crystal & symmetry & theory & spin moment of Co [μB] \\
\hline
CoTa2O6 & P42/mnm & B3LYP & 2.62 \\